Crystal; Space group; Method; Bulk resistivity at room temperature [micro-ohm cm]; measured
Ag2Al; Cmcm; r2SCAN meta-GGA; 6.6; Ag2Al (P63/mmc): resistivity 29.7 μΩ cm (298 K)
IrRh; R-3m; r2SCAN meta-GGA; 5.7; -